Computed values

## tantalum molybdenum nitride (Ta3MoN4) (P2/m, #10)
r2SCAN meta-GGA results
B_0: 352 GPa

## Cu3SbTe2Se2 (C2, #5)
PET-OMAD-S (machine-learned potential) results
B_0: 60 GPa

## intermetallic RhCo2NiAl4 (R-3m, #166)
MACE-MPA-0 (machine-learned potential) results
B_0: 185 GPa

## gold bismuth antimonide (Au3Bi5Sb) (P31m, #157)
DFT (PBEsol) results
B_0: 63 GPa